Simulation summary

compound	space group	functional	density [g/cm³]	energy above competing phases [meV/atom]	cohesive energy [eV/atom]
PbBi₂Si₂O₈	R3̄m	r2SCAN+rVV10	8.28	133	5.18